compound; symmetry; system; method; formation energy [eV]
MgRh2Al; P4/mmm; neutral Al-on-Mg antisite, 32-atom cell, from the pure elements; r2SCAN meta-GGA; -1.5